Calculated properties

Ti2VMo2 (space group R-3m) by PBEsol → (ρλ)_ab 7.173 10⁻¹⁶ Ω m², bulk resistivity × MFP, c direction 6.927 10⁻¹⁶ Ω m², VRH Poisson's ratio 0.372, vL (polycrystal) 5.791 km s⁻¹, speed of sound (shear waves, polycrystal) 2.611 km s⁻¹, θD^el 355.6 K
Hf₃ZrO (space group Pm-3m, #221) by MACE-MPA-0 (machine-learned potential) (remark: without LO-TO splitting) → top zone-centre optical mode 348 cm^-1
Hf₂Mo₂SSe₅Te₂ (space group Pm, #6) by r2SCAN+rVV10 → V/N 23.5 Å³/atom
GeSbF₅ (space group C2/c, #15) by PBEsol → effective mass of electrons 0.51 mₑ
In₃Al₂N₂Sb₃ (space group R3m, #160) by TM (remark: doubtful: it includes the strain energy of another functional's geometry) → ΔEf 0.16 eV/atom
La₃YIn₄S₁₂ (space group Pm, #6) by r2SCAN → average distance between Y and its 6 nearest neighbours 2.832 Å, average distance between La and its 6 nearest neighbours 2.952 Å
TiTaNbIr (space group F-43m, #216) by WC → V/N 15.9 Å³/atom
Zr₂PtSi₂ (space group P4/mbm, #127) by PET-OMat-S (machine-learned potential) (remark: without LO-TO splitting) → top zone-centre optical mode 442 cm^-1